Simulation summary

Q: What does PBE give for Nb2LiNaO6 (R3)?
A: The volume is 12.4 Å³ per atom.

Task: estimate the PBE result for Ge2BiSb3S8 (C222).
Answer: volume 23.9 Å³ per atom